DFT results

slab of Si₀.₅Ge₀.₅(100)-(2×1) with each dimer atom capped by a single H and HCl subsequently added at an areal density of 3.3 nm⁻², recoil ejection of H from the surface, H recoil perpendicular to and away from the surface, site 2.10 Å below the outermost atom, 1 H–Ge surface bond, cell area 1.22 nm², 0 K | r²SCAN | r(H–Ge) of the bond to the substrate prior to the kick: 1.54 Å | Bader charge on the kicked H atom before the kick: -0.27 e